DFT results

With transition-state theory on rev-vdW-DF2//r²SCAN+rVV10, we obtain for the reaction HfCp2Me2 → C12H15Hf* + H* (by C-H scission; HfCp2Me2 = bis(cyclopentadienyl)dimethylhafnium) at a full inhibitor layer of (dimethylamino)trimethylsilane (bound by SiMe3(NMe2) → SiC5H14N* + ½ H2; 1.9 per nm²), less one molecule per cell, on bare Ru(0001) (1.57 nm² cell, gas at 10 Pa) (remark: not checked against measurements; an unconfirmed saddle; the inhibitors move aside, over an unknown barrier; with estimated vibrations) an activation energy of the reaction from the adsorbed state, from the local Arrhenius slope at 250 °C of 0.18 eV, a base-10 logarithm of the unimolecular rate constant from the adsorbed state in s⁻¹ at 250 °C of 11.4 and a log10 of the reaction probability at 250 °C of 0.0.

With transition-state theory on optB88-vdW//r²SCAN+rVV10, we obtain for bis(cyclopentadienyl)dimethylhafnium adsorbed on a full inhibitor layer of aniline (bound by aniline → C6H6N* + ½ H2; 2.7 per nm²) on clean W(110) surface (simulation cell cross-section 1.48 nm²) (remark: not checked against measurements; its electronic state is in doubt; with estimated vibrations) an E_a(molecular desorption, 250 °C) in the Arrhenius rate law of 0.85 eV, a log10(k_des/s⁻¹) for molecular desorption at 150 °C of 7.6, a log10(k_des/s⁻¹) for molecular desorption at 250 °C of 9.6 and a log10(k_des/s⁻¹) for molecular desorption at 350 °C of 10.9.

Calculations on Mo(CO)6 adsorbed on a full inhibitor layer of (dimethylamino)dimethyl(octyl)silane (bound by SiMe2(nOct)(NMe2) → SiC12H28N* + ½ H2; 1.1 per nm²), less one molecule per cell, on TiN (100), bare (10 Pa gas pressure, 1.78 nm² cell) with transition-state theory on rev-vdW-DF2//r²SCAN+rVV10 (remark: not checked against measurements; its electronic state is in doubt; with estimated vibrations) yield a log10(θ) at adsorption-desorption equilibrium for the intact molecule, 250 °C, reactions ignored of -2.5.

With transition-state theory on r²SCAN+rVV10, we obtain for tricarbonyl(trimethylenemethane)ruthenium adsorbed on a full inhibitor layer of butanethiol (bound by BuSH + OH* → C4H9S* + H2O; 4.1 per nm²), less one molecule per cell, on amorphous MoO3 with an OH density of 4.1 nm⁻², as a model of native Mo oxide (simulation cell cross-section 1.46 nm²) (remark: not checked against measurements; one patch of a glass that a learned potential made; with estimated vibrations) an E_a(molecular desorption, 250 °C) in the Arrhenius rate law of 0.66 eV, a log10(A_des / s⁻¹) for molecular desorption at 250 °C of 17.6, a log10(k_des/s⁻¹) for molecular desorption at 150 °C of 9.7, a log10(k_des/s⁻¹) for molecular desorption at 250 °C of 11.2 and a log10(k_des/s⁻¹) for molecular desorption at 350 °C of 12.2.

With rev-vdW-DF2//r²SCAN+rVV10, we obtain for HfCl4 adsorbed on a full inhibitor layer of p-toluidine (bound by toluidine + OH* → C7H8N* + H2O; 4.2 per nm²) on amorphous HfO2 with 6.7 OH per nm² (1.19 nm² cell) (remark: not checked against measurements; one patch of a glass that a learned potential made) a molecular adsorption energy (negative if bound) of -0.35 eV.

With transition-state theory on rev-vdW-DF2//r²SCAN+rVV10 (no better than guessing on published processes), we obtain for the initial uptake of (1,3-cyclohexadiene)(methylcyclopentadienyl)iridium with no inhibitor on bare Ru(0001) versus amorphous SiO2 with 4.1 OH per nm² (precursor at 10 Pa) (remark: this method missed its lab check on sticking probabilities; first steps on ideal surfaces, not a film's selectivity; one patch of a glass that a learned potential made; the limits are for a further step that takes 1 s or no time; the slab has a lower form; this approach missed its lab check on selectivity; uptake on Ru(0001) may be too high) a lower limit of log10 of the uptake-rate ratio Ru(0001)/SiO2 at 150 °C of 4.9, a lower limit of log10 of the uptake-rate ratio Ru(0001)/SiO2 at 250 °C of 5.1, a lower limit of log10 of the uptake-rate ratio Ru(0001)/SiO2 at 350 °C of 5.3, an upper limit of log10 of the uptake rate on Ru(0001) over that on SiO2 at 150 °C of 7.7, an upper limit of log10 of the uptake rate on Ru(0001) over that on SiO2 at 250 °C of 9.9 and an upper limit of log10 of the uptake rate on Ru(0001) over that on SiO2 at 350 °C of 10.9.

Calculations on the reaction O-[C6H15Si]* + HfCl4 → O-HfCl3* + [C6H15Si]Cl at a full inhibitor layer of (tert-butyl)(dimethylamino)dimethylsilane (bound by SiMe2(tBu)(NMe2) + H* → SiC6H15* + C2H7N; 2.1 per nm²), less one molecule per cell, on non-crystalline SiO2 with 4.1 surface OH groups per square nanometer (10 Pa gas pressure, 1.45 nm² cell) with transition-state theory on HSE06-D3(BJ)//r²SCAN+rVV10 (remark: not checked against measurements; one patch of a glass that a learned potential made; the slab has a lower form; with estimated vibrations) yield a base-10 logarithm of the unimolecular rate constant from the adsorbed state in s⁻¹ at 250 °C of -9.6.

Calculations on (cyclopentadienyl)tris(dimethylamido)hafnium adsorbed on a full inhibitor layer of butanoic acid (bound by nPrCOOH → C4H7O2* + ½ H2; 6.1 per nm²), less one molecule per cell, on clean Cu(111) surface (simulation cell cross-section 1.48 nm²) with rev-vdW-DF2//r²SCAN+rVV10 (remark: not checked against measurements) yield a molecular adsorption energy (negative if bound) of -0.52 eV.